Pt8Al (I4/mmm, tetragonal) (-1% uniaxial strain along [001]) was studied in SevenNet-0 (machine-learned potential), where its energy difference ΔE with respect to the unstrained lattice equals 0.237 meV per atom and its σ_uniaxial (tensile > 0) equals -0.505 GPa.
Nb5B6 (Cmmm, orthorhombic) (+1% uniaxial strain along [010]) was studied in CHGNet 0.3.0 (machine-learned potential), where its energy difference ΔE with respect to the unstrained lattice equals 0.575 meV per atom and its σ_uniaxial (tensile > 0) equals 1.722 GPa.
Within MACE-MPA-0 (machine-learned potential), cobalt digermanide (Cmce, orthorhombic) (+4.5% biaxial strain in the (100) plane) is found to have an energy difference ΔE with respect to the unstrained lattice of 37.73 meV per atom and an average in-plane stress (tensile positive) of 8.358 GPa.
hcp Al (P63/mmc) (+1.8% shear strain between [0001] and [11-20]) was studied in r2SCAN (remark: doubtful: the k-mesh, or the interpolation on it, may be too coarse), where its energy difference ΔE with respect to the unstrained lattice equals 0.692 meV per atom and its shear stress σs equals 0.577 GPa.
anticotunnite lithia (+1.5% biaxial strain in the (100) plane) was studied in SevenNet-l3i5+D3(BJ) (machine-learned potential), where its energy difference ΔE with respect to the unstrained lattice equals 1.832 meV per atom and its average in-plane stress (tensile positive) equals 2.593 GPa.
HgAsSb (P3m1, trigonal) (+1% biaxial strain in the (0001) plane) was studied in r2SCAN, where its energy difference ΔE with respect to the unstrained lattice equals 0.588 meV per atom and its average in-plane stress (tensile positive) equals 0.427 GPa.
Within PBEsol, cubic scandium trifluoride (-3% uniaxial strain along [110]) is found to have an energy difference ΔE with respect to the unstrained lattice of 3.185 meV per atom and a σ_uniaxial (tensile > 0) of -1.876 GPa.
NaMg2AlSeS3 (Cm) (+1% biaxial strain in the (010) plane) was studied in PBEsol, where its energy difference ΔE with respect to the unstrained lattice equals 0.556 meV per atom and its average in-plane stress (tensile positive) equals 0.447 GPa.